compound, space group, method, formation enthalpy [eV/atom]
La2Cu3Si, Fmmm, r2SCAN meta-GGA, -0.39
MnPd3Sn, C2/c, r2SCAN meta-GGA, -0.50
RuRh2Pt, R-3m, r2SCAN meta-GGA, -0.02
MgIr4B3, Pmmm, r2SCAN meta-GGA, -0.39
BaCu2H4, Cc, r2SCAN meta-GGA, -0.26
Ca4PtSn3, Pmm2, r2SCAN meta-GGA, -0.77
vanadium arsenide, Cmcm, r2SCAN meta-GGA, -0.53
CeHfV2O6, P1, r2SCAN+U, -3.15